Calculated properties

La on Al's site next to Y on Al's site in α-Al2O3 (R-3c) (charge -1, spin 1/2, about C1 symmetry, nucleus: Y with 7 O at 2.08 to 3.04 Å, part of the defect and with the most spin) was studied in PBEsol on HSE06 geometries, where its local spin population from Voronoi analysis equals 0.248 electrons. Within r2SCAN+rVV10, AlEt3 adsorbed on bare bixbyite In2O3(111) (adsorbed as the whole molecule, 0.56 per square nanometre) (remark: at best metastable, as a reacted form is lower in r2SCAN+rVV10) is found to have a net charge of the adsorbed species by Bader partitioning of 0.20 e and a VL shift upon adsorption of -0.12 eV.